Calculated properties

Calculations on BaVO2(AsO4) (space group P21/c) with r2SCAN meta-GGA yield a magnetization M of 0.00 μB/atom.
Calculations on tetragonal TiWO₁₀P₂ (space group P4/n) with r2SCAN+U+rVV10 yield a magnetization M of 0.00 μB/atom.
With r2SCAN meta-GGA, we obtain for Fe5As2Te2 (space group P42/m) a magnetization M of 1.43 μB/atom.
With r2SCAN meta-GGA, we obtain for monoclinic titanyl hydroxide (space group P2₁/c) a magnetization M of 0.00 μB/atom.
Calculations on trigonal ZnRh₂Ge₂ (space group P3̄m1) with r2SCAN meta-GGA yield a magnetization M of 0.00 μB/atom.
With r2SCAN+U, we obtain for monoclinic VNi₄Mg₁₃O₁₈ (space group C2) a magnetization M of 0.00 μB/atom.
Calculations on orthorhombic Be₂B₂O₅ (space group Pbcn) with r2SCAN meta-GGA yield a magnetization M of 0.00 μB/atom.
With r2SCAN meta-GGA, we obtain for monoclinic AuLa₂As₄ (space group Pm) a magnetization M of 0.00 μB/atom.
With r2SCAN meta-GGA, we obtain for PbSi31 (space group I-43m) a magnetization M of 0.00 μB/atom.
Calculations on monoclinic Cu₂GeO₃ (space group Cc) with r2SCAN meta-GGA yield a magnetization M of 0.00 μB/atom.
With r2SCAN+rVV10, we obtain for rhombohedral InCdAsTe (space group R3m) a magnetization M of 0.00 μB/atom.
Calculations on tetragonal TiMgN₂ (space group I4₁/amd) with vdW-DF-cx yield a magnetization M of 0.00 μB/atom.
With r2SCAN meta-GGA, we obtain for monoclinic Zr₃O (space group C2/m) a magnetization M of 0.00 μB/atom.
Calculations on kappa-phase NiMo₄Hf₉ with r2SCAN meta-GGA yield a magnetization M of 0.00 μB/atom.
With r2SCAN+D4, we obtain for trigonal GaAg₁₄Li₃Br₁₈ (space group P31m) a magnetization M of 0.00 μB/atom.
With HSEsol, we obtain for triclinic Zn₁₄Cd₇Mg₁₃GeSe₃₅ (space group P1) a magnetization M of 0.00 μB/atom.
With DFT (PBEsol), we obtain for tetragonal Ga₄Au₂PtBa (space group P4/mmm) a magnetization M of 0.00 μB/atom.
With r2SCAN meta-GGA, we obtain for tetragonal Cr₅FeMn₂N₈ (space group P4/mmm) a magnetization M of 0.00 μB/atom.
With r2SCAN meta-GGA, we obtain for SrCa2AlO4F (space group I4/mcm) a magnetization M of 0.00 μB/atom.
With r2SCAN meta-GGA, we obtain for orthorhombic AuHf₂C (space group Pmmn) a magnetization M of 0.00 μB/atom.
With r2SCAN meta-GGA, we obtain for tetragonal Nb₂Sc₂SrBa₃O₁₁ (space group P4/mmm) a magnetization M of 0.00 μB/atom.
With r2SCAN meta-GGA, we obtain for tetragonal BeSrS₂ (space group I4̄2d) a magnetization M of 0.00 μB/atom.
With r2SCAN meta-GGA, we obtain for K4Mg2OSe3 (space group Cm) a magnetization M of 0.00 μB/atom.
Calculations on K6Si2H5S4F (space group C2) with HSE06 hybrid DFT yield a magnetization M of 0.00 μB/atom.
With r2SCAN+rVV10, we obtain for rhombohedral GaMgS₂Cl (space group R3m) a magnetization M of 0.00 μB/atom.
Calculations on tetragonal Nb₄Ba₃O₁₃ (space group P4/mmm) with r2SCAN meta-GGA yield a magnetization M of 0.00 μB/atom.
Calculations on orthorhombic Mo₃CuCaLiNa₂O₁₂ (space group Ibca) with r2SCAN meta-GGA yield a magnetization M of 0.00 μB/atom.
With r2SCAN+rVV10, we obtain for rhombohedral Tl₃AsS₃ (space group R3m) a magnetization M of 0.00 μB/atom.
Calculations on Y2AgAlO5 (space group P-6m2) with r2SCAN meta-GGA yield a magnetization M of 0.00 μB/atom.
With r2SCAN+rVV10, we obtain for Sn4Se3S5 (space group P3m1) a magnetization M of 0.00 μB/atom.
Calculations on orthorhombic ordered Mg₀.₅Zn₀.₅AlAsTe (space group Pmc2₁) with r2SCAN meta-GGA yield a magnetization M of 0.00 μB/atom.
Calculations on LiCu3SiTe4 (space group Pnma) with r2SCAN meta-GGA yield a magnetization M of 0.00 μB/atom.